{"compound": "BiIn(100) surface", "space_group": "P4/nmm, No. 129", "system": "thickness t = 14.9 Å", "method": "GGA-PBEsol", "remark": "doubtful: it includes the strain energy of another functional's geometry", "surface energy [J/m²]": 0.50}
{"compound": "AgAu5", "system": "(100)-oriented film, ~14 Å thick ({111} of the parent cubic lattice), outermost Au replaced by Pt", "method": "GGA-PBEsol", "remark": "doubtful", "density of states within about 0.2 eV of the Fermi level [states/eV per atom]": 0.567}